{"compound": "TiNb₂Al₉", "space_group": "Fmmm", "system": "at 10 GPa", "method": "HSE06", "atomic volume [A^3/atom]": 14.7}
{"compound": "PbCd₃Se₂S₂", "space_group": "C2", "system": "+1.5% shear strain between [001] and [010]", "method": "r²SCAN", "softest optical mode frequency at q = 0 (negative if unstable) [cm⁻¹]": 35.06}
{"compound": "Zr₄CN₃", "space_group": "R-3m", "system": "+4.5% shear strain between [0001] and [1-100]", "method": "PBEsol", "softest optical mode frequency at q = 0 (negative if unstable) [cm⁻¹]": 116.0}
{"compound": "GaAl₂As₂Sb", "space_group": "I-4m2", "method": "DD-r2SCANH", "calculated Eg (direct) [eV]": 1.753}
{"compound": "ZrTiRu", "space_group": "I4mm", "method": "r²SCAN", "enthalpy of formation [eV per atom]": -0.47}
{"compound": "Sr2MgO2ClBr", "space_group": "I4mm", "method": "HSE06", "calculated Eg (direct) [eV]": 5.621, "reciprocal of the direction-averaged inverse hole effective mass [m_0]": 1.556}
{"compound": "Al₂CO", "space_group": "R-3m", "system": "+2.25% biaxial strain in the (10-10) plane", "method": "PBE0", "calculated E_gap [eV]": 2.16}
{"compound": "Ga₅PAs₂Sb₂", "space_group": "R3m", "method": "PET-OMAD-S (machine-learned potential)", "softest optical mode frequency at q = 0 (negative if unstable) [cm⁻¹]": 35.90}
{"compound": "SrFe2O6", "space_group": "P-31m", "system": "on the lattice of SrRu2O6", "method": "HSE06", "total magnetic moment per atom [μB per atom]": 0.67}
{"compound": "BeZnI₂Br₂", "space_group": "C2", "method": "SevenNet-l3i5+D3(BJ) (machine-learned potential)", "Voigt–Reuss–Hill shear modulus [GPa]": 5.03, "Young's modulus E in the Hill approximation [GPa]": 12.95, "max. Γ phonon freq. (computed cell) [cm⁻¹]": 476.8, "energy relative to the composition-weighted average of BeZnI₄ and BeZnBr₄ in their I222 forms [meV per atom]": 3.632, "νH": 0.287}
{"compound": "PtNiSi", "space_group": "P3m1", "method": "vdW-DF-C09", "enthalpy of formation [eV per atom]": -0.52}
{"compound": "Tl₆WO₁₂", "space_group": "R-3", "method": "HSE06", "calculated Eg (direct) [eV]": 1.380}
{"compound": "NaCaBi", "space_group": "F-43m", "method": "LDA", "compression modulus [GPa]": 29}
{"compound": "Zr₄N₃", "space_group": "R-3m", "method": "PBEsol", "electronic density of states near the Fermi level (within about 0.2 eV) [states/eV per atom]": 0.582}
{"compound": "Y₅InN₆", "space_group": "P2/m", "method": "HSE06", "enthalpy of formation [eV per atom]": -1.48}
{"compound": "Pb₂Sb₂STe₄", "space_group": "R3m", "method": "rVV10", "compression modulus [GPa]": 33}